{"compound": "zinc-blende SiGe", "space_group": "F-43m", "system": "B substituting for Si neighboring an interstitial F atom, ordered alloy, spin-1/2 defect with charge -1, symmetry close to C_3v", "method": "HSE06", "remark": "this charge is never the stable one; probably depends on the cell's size", "total boron spin population [electrons]": 0.01, "total fluorine spin population [electrons]": 0.04, "total germanium spin population [electrons]": 0.58, "total silicon spin population [electrons]": 0.37}
{"compound": "wurtzite GaN", "space_group": "P63mc", "system": "B on Ga's site next to Mn on Ga's site, charge +2, spin 1, about Cs symmetry", "method": "HSE06", "total boron spin population [electrons]": 0.00, "total gallium spin population [electrons]": 0.09, "total manganese spin population [electrons]": 2.17, "total nitrogen spin population [electrons]": -0.26}
{"compound": "4H-carborundum", "system": "B substituting for Si neighboring an interstitial F atom, polytype 4H, quasicubic (k) site of the Si sublattice, defect charge -1, total spin 1/2, local symmetry ≈ C1", "method": "PBEsol on HSE06 geometries", "remark": "this charge is never the stable one", "total boron spin population [electrons]": 0.01, "total carbon spin population [electrons]": 0.71, "total fluorine spin population [electrons]": 0.08, "total silicon spin population [electrons]": 0.19}
{"compound": "h-boron nitride", "space_group": "P6_3/mmc", "system": "antisite B on the N sublattice neighboring Si substituting for B, experimental lattice parameters, q = 0, S = 1/2, approximately Cs symmetry", "method": "HSE06", "total boron spin population [electrons]": 0.66, "total nitrogen spin population [electrons]": 0.22, "total silicon spin population [electrons]": 0.12}